crystal  space group  case  method  remark  result
Nb2V4InSn(010) surface  Pmmn, orthorhombic  -  r2SCAN  -  surface formation energy 1.9 J m⁻²
Sc4Ge4NO2F27  P1, triclinic  start: HSE06  GW (G0W0@HSE06)  -  calculated band-gap energy 5.2 eV
Ca2FeTcO6  R-3, rhombohedral  -  r2SCAN+U  -  largest local moment 3.93 μ_B; magnetization 0.31 T; unsigned degree of spin polarisation at E_F 100 %; lowest energy among non-FM spin configurations, referenced to FM -153.2 meV per magnetic atom
HfTiMnNiSi2  P21/m  -  optB88-vdW  -  net magnetization 0.0 μB per atom
V10Si3O16  R-3m  double counting: following, bands: r2scan, kelvin: 600  r2SCAN+DMFT at 600 K, paramagnetic  -  PM-phase electronic gap within DMFT 2.8 eV; maximum persistent local moment μ_loc (one Cartesian component, paramagnetic DMFT) 2.89 μ_B; largest unscreened (instantaneous) local moment along one axis within DMFT 2.97 μ_B
Cu3B7O13  F-43c, cubic  -  r2SCAN+U  -  bulk modulus K 160 GPa
FeNiIr2  I-4m2  -  r2SCAN  -  bulk modulus K 271 GPa
Ba2OsO3N  Immm, orthorhombic  -  r2SCAN  the magnetic order is undecided  net magnetization 0.0 μB per atom
CuAlSn2O6  Pc, monoclinic  -  r2SCAN+rVV10  -  enthalpy of formation -2.0 eV atom⁻¹
ScTa3N6  Ia-3  -  r2SCANh  -  volume per atom 12 Å^3/atom
L12 Mn3Sb  -  -  r2SCAN  -  net magnetization 0.8 μB per atom
BiMnV2Te2  P-3m1  -  r2SCAN+rVV10  -  crystallographic density D_x 7.41 g/cm³; cohesive energy per atom 3.84 eV atom⁻¹; N(E_F) 0.211 per eV per atom
Al3B2  P3, trigonal  -  r2SCAN  -  net magnetization 0.0 μB per atom
NaSr6Ni3O12  R32, rhombohedral  -  r2SCAN  -  enthalpy of formation -2.2 eV atom⁻¹
EuNi3N3  P6/mmm, hexagonal  -  r2SCAN  -  largest local moment 6.50 μ_B; magnetization 0.68 T; unsigned degree of spin polarisation at E_F 10 %; lowest energy among non-FM spin configurations, referenced to FM 9 meV per magnetic atom
Ti2MoCr  Pmma, orthorhombic  -  r2SCAN  -  net magnetization 0.0 μB per atom